Simulation summary

## LaAu(CO3)2 (C2/c)
r2SCAN meta-GGA results
hydrostatic bulk modulus: 66.8 GPa